DFT results

With r2SCAN+rVV10, we obtain for In₂SeS₂ (space group P3̄m1) a volume of 23.6 Å³/atom.